{"formula": "amorphous AlTaO4 on Ge7Sn", "xc": "DFT (r2SCAN)", "remark": "a learned potential made the glass; this method failed its lab check", "insulator density [g/cm³]": 5.260, "insulator's optical permittivity": 3.216}
{"formula": "amorphous Ho2Ti2O7 on 4H-SiC", "xc": "DFT (r2SCAN)", "remark": "a learned potential made the glass", "insulator density [g/cm³]": 6.080, "insulator's optical permittivity": 4.228}
{"formula": "a-Si₀.₇Zn₀.₃O₁.₇ on top of 3C-SiC", "xc": "DFT (r2SCAN)", "remark": "a learned potential made the glass; this method failed its lab check", "insulator density [g/cm³]": 2.815, "insulator's optical permittivity": 2.365}
{"formula": "a-Si₀.₆Hf₀.₄O₂ on top of GaN", "xc": "DFT (r2SCAN)", "remark": "a learned potential made the glass", "insulator density [g/cm³]": 4.301, "insulator's optical permittivity": 2.578}
{"formula": "a-Si₀.₆Hf₀.₄O₁.₄₅N₀.₃₆ on top of WS₂ monolayer", "xc": "DFT (r2SCAN)", "remark": "a learned potential made the glass; this method failed its lab check", "insulator density [g/cm³]": 4.781, "insulator's optical permittivity": 3.080}
{"formula": "a-Ge₀.₇Ga₀.₃O₁.₈₅ on top of 4H-SiC", "xc": "DFT (r2SCAN)", "remark": "a learned potential made the glass", "insulator density [g/cm³]": 3.868, "insulator's optical permittivity": 2.714}
{"formula": "a-Ga₀.₇Ta₀.₃O₁.₈ on top of InP", "xc": "DFT (r2SCAN)", "remark": "a learned potential made the glass; this method failed its lab check", "insulator density [g/cm³]": 5.686, "insulator's optical permittivity": 3.416}
{"formula": "a-Mg₀.₈Ga₀.₂O₁.₁ on top of WSe₂ monolayer", "xc": "DFT (r2SCAN)", "remark": "a learned potential made the glass; this method failed its lab check", "insulator density [g/cm³]": 3.383, "insulator's optical permittivity": 2.985}
{"formula": "a-Y₀.₇La₀.₃O₀.₉₁N₀.₃₉ on top of GaN", "xc": "DFT (r2SCAN)", "remark": "a learned potential made the glass", "insulator density [g/cm³]": 5.126, "insulator's optical permittivity": 4.713}
{"formula": "amorphous Hf0.6Nb0.4O2.2 on 4H-SiC", "xc": "DFT (r2SCAN)", "remark": "a learned potential made the glass", "insulator density [g/cm³]": 6.234, "insulator's optical permittivity": 3.920}
{"formula": "a-B₀.₈Al₀.₂O₁.₅ on top of WS₂ monolayer", "xc": "DFT (r2SCAN)", "remark": "a learned potential made the glass; this method failed its lab check", "insulator density [g/cm³]": 1.843, "insulator's optical permittivity": 2.093}
{"formula": "a-Hf₀.₇Al₀.₃O₁.₈₅ on top of WSe₂ monolayer", "xc": "DFT (r2SCAN)", "remark": "a learned potential made the glass; this method failed its lab check", "insulator density [g/cm³]": 7.587, "insulator's optical permittivity": 3.760}